Zn4FeHf in F-43m by AM05 → hole eff. mass (directional harmonic avg.) 0.339 mₑ
CaSrRb2AsP in Pmm2, (1,1) superlattice by DD-r²SCANH → computed bandgap 2.36 eV
TiHfCSi in Pm by mBEEF → density of states N(E) averaged over approximately EF ± 0.4 eV 0.377 states/eV per atom
Zn4SSeTe2 in I-4 by Stillinger-Weber (force field) → modulus of rigidity (Hill average) 33.37 GPa, isotropic Young's modulus in the Voigt–Reuss–Hill (VRH) scheme 88.23 GPa, elastic tensor component C11 113.8 GPa, elastic tensor component C12 62.00 GPa, elastic tensor component C13 67.92 GPa, elastic tensor component C33 121.4 GPa
AuCuRb2C4 in P4/mmm, (2,2) superlattice by N12-SX → computed bandgap 2.83 eV
Pb3In3Ir4 in P2/c, (2,2) superlattice by OFR2 (remark: doubtful: it includes the strain energy of another functional's geometry) → ΔEf 0.03 eV atom⁻¹
Co4VLu in F-43m by LDA → computed bandgap 0.00 eV
Rh2SrB2 in Fddd by BLYP → density of states N(E) averaged over approximately EF ± 0.4 eV 0.254 states/eV per atom